First-principles data

Calculations on the tetragonal scheelite VBiO$_{4}$(1 0 1) surface (14.0 Å slab) with PBEsol+U yield a conduction band minimum below the vacuum level of 3.40 eV.
With WC, we obtain for the Au$_{4}$Nb(1 1 0) surface (I4/m) (13.5 Å slab) an E$_{vac}$ − E$_{F}$ of 5.06 eV.
With DFT (r2SCAN), we obtain for TiHf$_{2}$Si$_{2}$ (P4/mbm) a c$_{33}$ of 238.2 GPa, a c$_{44}$ of 137.9 GPa, a ν (Hill average) of 0.211, an isotropic aggregate V$_{P}$ of 5.802 km/s, an isotropic aggregate V$_{S}$ of 3.511 km/s and a Debye temperature derived from elastic moduli of 448.4 K.
With PET-OMat-S (machine-learned potential), we obtain for C1b SnPtMn an arithmetic mean of the Voigt and Reuss shear moduli of 23.26 GPa, an E$_{Hill}$ of 65.17 GPa, a c$_{11}$ of 137.2 GPa, a c$_{12}$ of 95.80 GPa, a c$_{44}$ of 25.14 GPa and a ν (Hill average) of 0.401.